cubic RhAl (Pm-3m, #221), cleavage on the (111) plane, stepped cleavage surface, 4.21 Å × 7.29 Å surface cell
functional: PBEsol on rescaled r²SCAN geometries
remark: not checked against measurements
relaxed work of separation W_sep for the lowest-energy structure found with r2SCAN (both surfaces combined): 4.95 J/m2

cubic Cu (Fm-3m, #225), cleavage on the (311) plane, fracture between adjacent planes of atoms initially 1.08 Å apart
functional: r²SCAN+rVV10 on r²SCAN geometries
remark: not checked against measurements
work of cleavage into two relaxed (1×1) surfaces: 4.30 J/m2
unrelaxed cleavage energy (total for both faces): 4.42 J/m2
ideal cleavage strength (rigid separation, estimated at the opening where the r2SCAN stress peaks): 24.5 GPa

hexagonal Ru (P63/mmc, #194), cleavage through a sheet of Al on Ru sites in the (0001) plane, 3.95 Al atoms/nm² (1 per 4 primitive surface cells), charge-neutral supercell, cleaved between atomic layers 2.13 Å apart
functional: PBEsol on rescaled r²SCAN geometries
remark: not checked against measurements; may be of another magnetic state
relaxed work of separation W_sep (both surfaces combined): 5.51 J/m2

cubic Pt (Fm-3m, #225), cleavage on the (100) plane, fracture between adjacent planes of atoms initially 1.97 Å apart
functional: RPBE on rescaled r²SCAN geometries
remark: not checked against measurements
work of cleavage into two relaxed (1×1) surfaces: 3.25 J/m2
unrelaxed cleavage energy (total for both faces): 3.29 J/m2
ideal cleavage strength (rigid separation, estimated at the opening where the r2SCAN stress peaks): 25.8 GPa

hexagonal Co (P63/mmc, #194), cleavage through a sheet of Mo on Co sites in the (0001) plane, 4.78 Mo atoms/nm² (1 per 4 primitive surface cells), charge-neutral supercell, cleaved between atomic layers 1.98 Å apart
functional: PBEsol
remark: not checked against measurements
relaxed work of separation W_sep (both surfaces combined): 5.18 J/m2

cubic TiN (Fm-3m, #225), cleavage on the (211) plane, both surfaces Ti–N terminated, initial interplanar distance 0.86 Å at the cleavage plane
functional: RPBE on rescaled r²SCAN geometries
remark: not checked against measurements
work of cleavage into two relaxed (1×1) surfaces: 4.88 J/m2
unrelaxed cleavage energy (total for both faces): 6.79 J/m2
ideal cleavage strength (rigid separation, estimated at the opening where the r2SCAN stress peaks): 46.5 GPa

cubic TiC (Fm-3m, #225), cleavage on the (311) plane, cut between atomic planes 0.65 Å apart, with C outermost on one side and Ti on the other, reconstructed in a cell of 5.30 × 6.12 Å at 107°
functional: RPBE on rescaled r²SCAN geometries
remark: not checked against measurements; may depend on the slab's thickness
relaxed work of separation W_sep for the lowest-energy structure found with r2SCAN (both surfaces combined): 4.44 J/m2

cubic PbTe (Fm-3m, #225), cleavage on the (100) plane, both surfaces Pb–Te terminated, initial interplanar distance 3.27 Å at the cleavage plane
functional: HSE06 on r²SCAN geometries
remark: not checked against measurements
work of cleavage into two relaxed (1×1) surfaces: 0.374 J/m2

Si3N4 (P63/m), cleavage on the (0001) plane, β-Si3N4-type structure, cut between atomic planes 1.45 Å apart, with Si and N outermost on both sides
functional: r²SCAN
remark: not checked against measurements; may depend on the slab's thickness
work of cleavage into two relaxed (1×1) surfaces: 5.66 J/m2

cubic Rh (Fm-3m, #225), cleavage through a sheet of As on Rh sites in the (111) plane, 4.0 As atoms/nm² (1 per 4 primitive surface cells), charge-neutral supercell, cleaved between atomic layers 2.19 Å apart
functional: PBEsol on rescaled r²SCAN geometries
remark: not checked against measurements
relaxed work of separation W_sep (both surfaces combined): 4.05 J/m2

cubic NiAl (Pm-3m, #221), cleavage on the (211) plane, both surfaces Ni–Al terminated, initial interplanar distance 1.17 Å at the cleavage plane
functional: RPBE on rescaled r²SCAN geometries
remark: not checked against measurements
work of cleavage into two relaxed (1×1) surfaces: 3.52 J/m2
unrelaxed cleavage energy (total for both faces): 3.74 J/m2
ideal cleavage strength (rigid separation, estimated at the opening where the r2SCAN stress peaks): 23.3 GPa

trigonal SiO2 (P3121, #152), cleavage on the (0001) plane, α-quartz structure, cut between atomic planes 0.54 Å apart, with O outermost on both sides, reconstructed in a cell of 4.91 × 8.51 Å
functional: HSE06 on r²SCAN geometries
remark: not checked against measurements; may depend on the slab's thickness; the slab may have begun to change phase, so it may depend on the thickness
relaxed work of separation W_sep for the lowest-energy structure found with r2SCAN (both surfaces combined): 1.002 J/m2